Simulation summary

crystal; symmetry; functional; result
IrSn₂; Fm-3m; HSE12s; K0 136 GPa
Hf₂TaSe₃Te₃; P3m1; r2SCAN+rVV10; atomic volume 26.8 Å3/atom